At the HSE06 level, ScPdCuGe$_2$ [I$\bar{4}$m2] shows a softest optical mode frequency at q = 0 (negative if unstable) of 98.28 cm^-1.
According to PBEsol, Cd$_7$S$_2$Se$_2$Te$_3$ [R3m] (lattice fixed to that of Hg$_7$S$_2$Se$_2$Te$_3$) has a softest optical mode frequency at q = 0 (negative if unstable) of 17.38 cm^-1.